Simulation summary

MgZnO2 (space group P3m1), (0001) in-plane biaxial strain of +3% | PBEsol | energy relative to the unstrained structure: 11.20 meV atom⁻¹ | half-trace of the in-plane stress tensor (compression negative): 4.537 GPa
Y2Ni2BiSb (space group R3m), (0001) in-plane biaxial strain of -3% | PBEsol | energy relative to the unstrained structure: 22.36 meV atom⁻¹ | half-trace of the in-plane stress tensor (compression negative): -5.766 GPa
Ge2Bi2Te5 (space group R3m), +0.75% biaxial strain in the (0001) plane | rev-vdW-DF2 | energy relative to the unstrained structure: 0.592 meV atom⁻¹ | half-trace of the in-plane stress tensor (compression negative): 0.525 GPa
ZrTi3Mo4Si8 (space group C2), -1.5% uniaxial strain along [100] | MACE-MPA-0 (machine-learned potential) (remark: doubtful: it relaxed to a cell whose proportions differ from the given one's by over 8%) | energy relative to the unstrained structure: 0.753 meV atom⁻¹ | stress along the uniaxial loading direction (positive for tension): -1.000 GPa